Calculated properties

crystal; symmetry; functional; result
Na7NbSiSe8; P21; r²SCAN; total magnetic moment per atom 0.0 Bohr magnetons per atom
Th2HfTe6; P-31m; r2SCAN+rVV10; "density 7.03 g/cm^3; decomposition energy ΔEd (compound minus competing phases) 81 meV atom⁻¹; atomisation energy per atom 5.02 eV per atom"
KMgH3; No. 221; r²SCAN; ε∞ (r2SCAN) 3.29
TlBiInF7; No. 8; r2SCAN+rVV10; total magnetic moment per atom 0.0 Bohr magnetons per atom
K2NiSiSe4; No. 1; r2SCAN+rVV10; average volume per atom 26 A^3/atom
Ta2Fe; I4/mcm; r²SCAN; E_f 0.0 eV per atom
MgVO2(OH)2; No. 9; r2SCAN+D3; E_f -2.2 eV per atom
Li7Ge2; Cmmm; GGA-PBE; total magnetic moment per atom 0.0 Bohr magnetons per atom
KSr2I4Br; No. 140; r2SCAN+rVV10; "density 4.46 g/cm^3; decomposition energy ΔEd (compound minus competing phases) 31 meV atom⁻¹; atomisation energy per atom 3.47 eV per atom"
Rb5AuSn4; No. 82; HSE; calculated Eg^dir 1.11 eV
Y2CoTiO6; P21/c; r2SCAN+U; "density 5.54 g/cm^3; decomposition energy ΔEd (compound minus competing phases) 26 meV atom⁻¹"
Cs4AsI; No. 11; r2SCAN+rVV10; total magnetic moment per atom 0.0 Bohr magnetons per atom
LiAl(CN2)2; C2/m; r2SCAN+rVV10; average volume per atom 10 A^3/atom
LaBiOSe2; No. 129; G0W0 with spin-orbit coupling; calculated energy band gap 0.6 eV
GdPdAl3; No. 107; r²SCAN; total magnetic moment per atom 0.0 Bohr magnetons per atom
Bi2Ge2PoTe4; No. 160; r2SCAN+D4; average volume per atom 32 A^3/atom